Within rev-vdW-DF2, Cd3Hg3Se2Te3S [Cm] (remark: doubtful: it includes the strain energy of another functional's geometry) is found to have a formation enthalpy of -0.29 eV/atom.

Experimentally, Mg2SiO4 (forsterite, Pnma) has a formation enthalpy of -2178.5 kJ/mol, or -3.2255 eV/atom (298 K). Within GGA-PBEsol, Mg2SiO4 [Fddd] is found to have a formation enthalpy of -2.80 eV/atom.

Experiment gives Ag2FeSnS4 (phase not stated) a formation enthalpy of -345.3 kJ/mol (298 K, EMF). Ag2FeSnS4 [Fmm2] was studied in rev-vdW-DF2 (remark: doubtful: it includes the strain energy of another functional's geometry), where its formation enthalpy equals -0.31 eV/atom.

W3VN4 [P3m1] was studied in vdW-DF2 (remark: doubtful: it includes the strain energy of another functional's geometry), where its formation enthalpy equals -0.42 eV/atom.